First-principles data

In4AsSb3 in R3m was studied in DFT-PBEsol, where its average volume per atom equals 33 Å^3/atom.
A nanosheet of hafnium silicon telluride (+2% biaxial strain in its plane) was studied in DFT-PBEsol, where its workfunction equals 4.7 eV.
Within DFT-PBEsol, CdInAlO4 in R3m (-0.5% uniaxial strain along [0001]) is found to have a softest optical mode frequency at q = 0 (negative if unstable) of 68.60 cm-1.
Ag3 Cd1 in P63/mmc, no. 194 (+2% uniaxial strain along [11-20], other dimensions held) was studied in DFT-PBE, where its mean density of states in a window of roughly ±0.2 eV centred on EF equals 0.226 states/eV per atom.